Calculated properties

Calculations on a (100) slab of Ir2ErSi2 in I4/mmm (4.0 Å film) with DFT-HSE06 yield a spin polarisation near the Fermi level of 7.59 % and a largest spin moment on one atom of 3.025 μB.
With r2SCAN+D3(BJ), we obtain for substitutional Sb on the Te site (site 1 of 3) in Pt2TiSe3Te3 in P3m1 (1 in 12) a spin polarisation near the Fermi level of 31.96 %, a net spin moment of the cell of 1.402 μB and a largest spin moment on one atom of 0.413 μB.